1. ordered HgS₀.₅Te₀.₅ (P4/mmm): SCAN (remark: doubtful: it includes the strain energy of another functional's geometry) relative energy E_rel (reference: Pmmn structure) 33.07 meV atom⁻¹
2. ordered Hf₀.₅Zr₀.₅O₂ (I4₁/a): optB88-vdW (remark: doubtful: it includes the strain energy of another functional's geometry) relative energy E_rel (reference: Pmmn structure) 0.89 meV atom⁻¹
3. Nb2O5 (I4/mmm): PBE (remark: doubtful: it includes the strain energy of another functional's geometry) relative energy E_rel (reference: Pmmn structure) 105.5 meV atom⁻¹
4. tantala (Ta₂O₅) (I4/mmm): PBEsol relative energy E_rel (reference: Pmmn structure) 149.8 meV atom⁻¹
5. nickel monosilicide (NiSi) (F-43m): PET-OMat-S (machine-learned potential) relative energy E_rel (reference: Pmmn structure) 694.7 meV atom⁻¹
6. dyscrasite (Ag₃Sb) (Pmm2): LDA (remark: doubtful: it includes the strain energy of another functional's geometry) relative energy E_rel (reference: Pmmn structure) 52.14 meV atom⁻¹
7. β-Ni3Sb (Fm-3m): LDA (remark: doubtful: it includes the strain energy of another functional's geometry) relative energy E_rel (reference: Pmmn structure) 50.75 meV atom⁻¹
8. copper monotelluride (CuTe) (Fm-3m): r2SCAN+D3(BJ) (remark: doubtful) relative energy E_rel (reference: Pmmn structure) 69.87 meV atom⁻¹